{"formula": "tetragonal ordered Sn0.4Si0.6", "sg": "I-4m2, No. 119", "case": "neutral Sn_Si center (site 1 of 3), 30-atom cell, Si-rich", "xc": "DFT-PBEsol", "defect formation energy [eV]": -0.36}